Calculated properties

At the PET-MAD, on structures that it relaxed and DFT didn't level, a (0 1 1)-oriented surface of Y2CoAl (#62) (remark: on (011), C next to Y, H to Co and Y) shows an energy barrier for dissociating gaseous CH4 on the surface from a machine learning force field (MLFF), with structures optimised by the same model of 0.73 eV, a ΔE‡(CH4* dissociation, MLIP//MLIP) of 0.92 eV, a MLIP transition-state energy for CH4 dissociation on MLIP-relaxed structures of 0.73 eV and a MLIP energy of adjacent coadsorbed CH4 fragments (MLIP-relaxed structures) of -0.38 eV.